Simulation summary

Within GGA-PBEsol, orthorhombic intermetallic LaCeIr2Ga6 (No. 38) is found to have a formation energy from the elements of -0.6 eV atom⁻¹.
Y2PdAg (P4/mmm) was studied in HSE, where its average volume per atom equals 23 Å³/atom.
Within HSE, orthorhombic Bi2SeO6 (No. 68) is found to have a theoretical smallest direct gap of 3.564 eV.
trigonal HgCd5Se4Te2 (No. 156) (+3% uniaxial strain along [11-20]) was studied in GGA-PBEsol, where its lowest optical-branch frequency at the BZ center (negative for an imaginary mode) equals 17.16 cm^-1.
Ca4BaTe5 (I4/mmm) was studied in PET-OMAD-S (machine-learned potential), where its average volume per atom equals 34 Å³/atom.
tetragonal intermetallic YHf2Rh3 (No. 123) was studied in r²SCAN, where its formation energy from the elements equals -0.9 eV atom⁻¹.
HfTaPt10 (C2/m) was studied in r²SCAN, where its N(E) within ~0.4 eV of EF equals 0.700 states/eV per atom, its largest normal-mode wavenumber at the simulation cell's Brillouin-zone center equals 183.6 cm^-1 and its alloy formation enthalpy from the Cmmm parent compounds TaPt5 and HfPt5 equals -0.144 meV atom⁻¹.
Within mBEEF, IrCoSi2 (Pmn21) (on the lattice of IrPdSi2) is found to have a N(E) within ~0.2 eV of EF of 0.729 states/eV per atom.
Within r²SCAN, Mg2Cd3Te5 (I-4m2) is found to have a volumetric mass density of 4.910 g cm⁻³, a mean distance to the closest neighbouring atom of 2.813 Å, an a of 4.621 Å, a unit-cell edge length c of 32.43 Å and an average distance from the Te site to its 4 nearest neighbors of 2.823 Å.
rhombohedral cesium sodium arsenide (CsNa2As) (No. 166) was studied in MS-PBEl, where its average volume per atom equals 37 Å³/atom.
Within MS0, tetragonal calcium lanthanum gallium nitride (Ca2LaGaN) (No. 123) is found to have a formation energy from the elements of -0.7 eV atom⁻¹.
Within AM05, orthorhombic calcium indium telluride (CaIn2Te4) (No. 66) is found to have a conduction-band effective mass of 0.30 m0.
Within DFT-LDA, Nb2InC (R-3m) (on the lattice of Zr2InC) is found to have a N(E) within ~0.2 eV of EF of 0.608 states/eV per atom and a ⟨vF⟩ of 3.812 10⁵ m/s.
rhombohedral NaScSSe (No. 160) was studied in r2SCAN-L (remark: doubtful), where its mh* (harmonic average over directions) equals 0.507 m0.
Within HSE, monoclinic ordered Ba0.5Ca0.5N2 (No. 5) (-3% biaxial strain in the (001) plane) is found to have a theoretical bandgap of 0.0 eV.
cubic calcium palladium fluoride (CaPdF6) (No. 225) was studied in r²SCAN, where its lowest optical-branch frequency at the BZ center (negative for an imaginary mode) equals -51.37 cm^-1, its mean electronic dielectric constant ε∞ equals 2.250, its mean long-wavelength refractive index equals 1.500 and its birefringence (ne − no) equals 0.000.